rev-vdW-DF2 gives the reaction TiF4* → TiF3* + F* on Al-terminated γ-TiAl(110) precovered with 3.7 CH3CH(CH2)CH3 per nm² (simulation cell of 1.37 nm² in the surface plane) (remark: the surface itself rearranges; may include a further rebuilding of the surface) a stretched Ti-F bond length in the TS geometry (bond breaking) of 3.27 Å, a TS imaginary mode frequency with a frozen slab (absolute value) of 26 1/cm, a transition-state net Bader charge of the adsorbate of -2.30 e and a ZPE difference between transition state and initial state of -0.03 eV.